Q: What does r2SCAN+rVV10 give for amorphous In14Sn8Se78 (remark: a learned potential made the glass; this method failed its lab check; its conductivities tend to be low)?
A: The κAF(600 K) is 0.154 W/(m K).

Q: What does r2SCAN+rVV10 give for silver-antimony-tellurium glass (9 at.% Ag, 22 at.% Sb and 69 at.% Te) (remark: a learned potential made the glass)?
A: The volumetric mass density is 6.114 g/cm3, the elastic modulus (E) is 21.771 GPa, the average coordination number is 2.987, the average bond length is 2.885 angstrom and the formation energy E_f is 0.037 eV/atom.

Task: estimate the HSE06 result for a S-on-O substitution in WO3 glass (remark: this method missed its lab check; a learned potential made the glass).
Answer: spread (1σ) across sites of the vertical defect level above Ev for charge +1 to +2 0.87 eV, spread (1σ) across sites of the vertical defect level above Ev for charge +1 to 0 0.63 eV and spread (1σ) across sites of the vertical defect level above Ev for charge 0 to +1 0.25 eV

Task: estimate the r2SCAN result for Hf-Sc-La-O glass (cation ratio Hf:Sc:La = 51:32:17) (remark: a learned potential made the glass).
Answer: static relative permittivity εr 20.859